First-principles data

amorphous InGaO_x (In/Ga = 3/1), O atom (bonded to 3 In and 1 Ga; 3.71 Å from the defect) at interstitial H (charge -1; as a hydroxyl; nearest metals In at 2.5 Å, In at 2.5 Å, In at 2.6 Å, In at 2.8 Å and In at 3.2 Å)
functional: LAK on r2SCAN geometries
remark: such values missed their lab check; a learned potential made the glass; metals trap two of the electrons, and in HSE06 such forms are almost never as stable as charge +1; includes a lasting rearrangement of the glass
¹⁷O quadrupole coupling constant (C_Q): 3.41 MHz

amorphous InZnO_x (In/Zn = 2/1), O atom (bonded to 3 In and 1 Zn; 3.19 Å from the defect) at an O vacancy (charge +2; the missing O was bonded to 2 In and 2 Zn; nearest metals Zn at 2.0 Å, In at 2.2 Å, Zn at 2.3 Å, In at 2.4 Å and In at 3.6 Å)
functional: r²SCAN
remark: such values missed their lab check; a learned potential made the glass; includes a lasting rearrangement of the glass
¹⁷O quadrupole coupling constant (C_Q): 3.57 MHz
ηQ: 0.83

wurtzite BeO (space group P6₃mc), Se incorporated on the O sublattice
functional: r²SCAN
number of singly occupied orbitals in the -2 charge state: 0.0
Se site-projected magnetic moment inside the PAW augmentation sphere, defect charge +3: 0.46 μB
Se site-projected magnetic moment inside the PAW augmentation sphere, defect charge +1: 0.46 μB

bare monoclinic ZrO2(001), O atom (in C2H5O; bonded to C, and to Zr of the surface; accepting an H bond from O) of reacted EtOH (split into C2H5O (on Zr) and H (on O)), coverage 0.93 per nm²
functional: HSE06 ΔSCF on r2SCAN+rVV10 geometries
remark: its lab check passed, but had no case like this; the surface is metastable, as it has a lower form; other products may be lower
O 1s core-level binding energy (CLBE, from the surface's pre-adsorption vacuum level, aligned to one measured peak): 536.54 eV
ΔBE(O 1s) vs. the substrate peak: 0.86 eV

reaction AlI₂* → AlI* + I* on Al-terminated D023-ZrAl₃(110)
functional: rev-vdW-DF2
TS Al···I distance (bond cleavage): 3.10 angstrom
abs(ν_imag) at the TS, rigid slab: 31 cm⁻¹
transition-state net Bader charge of the adsorbate: -0.79 e
ZPE difference between transition state and initial state: -0.01 eV

amorphous In-Ga-Zn oxide (In:Ga:Zn = 5:1:6), O atom (bonded to 2 In and 2 Zn; 3.33 Å from the defect) (the higher in coupling of 2 such) at an O vacancy (charge +2; the missing O was bonded to 2 In and 2 Zn; nearest metals In at 2.2 Å, Zn at 2.5 Å, Zn at 2.5 Å, Zn at 2.9 Å and Zn at 3.2 Å)
functional: HSE06 on r2SCAN geometries
remark: such values missed their lab check; a learned potential made the glass; includes a lasting rearrangement of the glass
¹⁷O quadrupole coupling constant (C_Q): 3.83 MHz

the (21-34) twin boundary in hcp Hf
functional: r²SCAN
remark: this method missed its lab check
grain-boundary energy γGB: 0.978 J m⁻²
interfacial excess volume per unit area: 0.16 angstrom

amorphous In2O3, O atom (bonded to 3 In; 2.72 Å from the defect) at interstitial H (charge -1; as H on metal; nearest metals In at 1.9 Å, In at 2.0 Å, In at 2.8 Å, In at 3.3 Å and In at 3.6 Å)
functional: LAK on r2SCAN geometries
remark: such values missed their lab check; a learned potential made the glass; usually not the lowest form at this charge
¹⁷O quadrupole coupling constant (C_Q): 4.79 MHz

CH₃* on cod-precovered Ru(0001) (1.3 cod/nm²), 1.59 nm² cell, cod: 1,5-cyclooctadiene
functional: r2SCAN+rVV10//rev-vdW-DF2
remark: the same calculation in rev-vdW-DF2 missed its lab check on clean surfaces; the clean surface's cell may differ in width
shift in adsorption energy vs. the clean surface (positive if weaker): 0.31 eV

the reaction AlCpCl* → Al(Cp)* + Cl* on Al-terminated Ni2Al3(10-11)
functional: harmonic transition-state theory on optB88-vdW//rev-vdW-DF2
remark: the same calculation in rev-vdW-DF2 missed its lab check on barriers; the saddle has no imaginary mode on a rigid slab; the saddle is mainly another motion than the bond's breaking
log10 k_fwd (s⁻¹) at 200 °C: 11.2
log10 k_fwd (s⁻¹) at 300 °C: 11.7
log10 k_fwd (s⁻¹) at 400 °C: 12.0
log10 kb (s⁻¹ per site, unit coverages) at 300 °C: 9.2

fourth transition state in the aqueous cleavage of the Ge-N bond of GeF3-NHGe(OH)3 (a cluster model of the oxidised surface of a nitride of Ge) by F⁻, 3 further explicit waters, etchant at 1 mol/L, associative path; at this point: Ge-N breaks
functional: B3LYP-D4/C-PCM
d(Ge–N) for the bond to the leaving group: 3.474 angstrom
magnitude of the imaginary wavenumber: 45 cm⁻¹

the reaction Pt(PF3)* → Pt* + PF3* on Si-terminated PtSi(011) (axes b < a < c) precovered with 12.7 Pt per nm², 1.58 nm² cell
functional: RPBE//rev-vdW-DF2
remark: the surface itself rearranges; the layer rearranges into a lower form than its reference; an adsorbed state may be short-lived; the layer has a lower arrangement that the search missed; the barrier may be far too high, as the path may not begin at the reactant's lowest pose; counts from the reactant's rearranged layer; the top may be too high, as its layer is in a higher form than the reactant's; the layer is metastable; only an estimate, as no saddle converged
barrier height from the adsorbed reactant to the transition state: 0.60 eV

gaseous Co(CO)2(NO)(PH3), name: dicarbonyl(nitrosyl)(phosphine)cobalt
functional: ωB97M-V//ωB97X-D3(BJ)
remark: spin-contaminated
Co(3d) character of the hole left by vertical ionisation: 40 %
O(2p) character of the hole left by vertical ionisation: 24 %
N(2p) character of the hole left by vertical ionisation: 23 %
C(2p) character of the hole left by vertical ionisation: 8 %
root-mean-square orbital radius r_rms of the electron removed by vertical ionization: 1.7 angstrom

non-crystalline As₂Se₃, reaction Se-Se + HCl → Se-Cl + H-Se of one molecule with one Se-Se bond, at one 2.33 Å bond picked as typical, with the attacked Se bonded to 1 Se and 1 As, and the leaving Se to 1 Se and 1 As at an angle of 108° to the bond, at the transition state
functional: r2SCAN+rVV10
remark: a learned potential made the glass; the highest of 2 saddles; a higher saddle may lie on the way
Bader charge on Se at the site of attack: -0.13 e
net atomic charge of the leaving Se from Bader analysis: 0.18 e
Bader charge on the Cl atom of the molecule: -0.67 e
transferred-H Bader charge: 0.03 e

BH₃* → BH₂* + H* on Rh(211) precovered with 5.6 Cl/nm², slab area 1.07 × 10⁻¹⁴ cm² per cell
functional: harmonic transition-state theory on optB88-vdW//rev-vdW-DF2
remark: the same calculation in rev-vdW-DF2 missed its lab check on clean surfaces' barriers; any barrier to entering the layer is left out
log10 of the probability of reaction per impinging gas molecule at 300 °C, provided the layer does not block it: 0.0

partially F-terminated AlN(0001) (three F to every four top Al atoms), surface F atom (bonded to Al; 0.1 Å below the adsorbate-free surface's top heavy atom; one of 2 alike) beside intact adsorbed CO, coverage = 1.00/nm2
functional: r2SCAN+rVV10
remark: the slab has an unscreened polarization field; a bond of the surface opens
F–Al bond length: 1.67 angstrom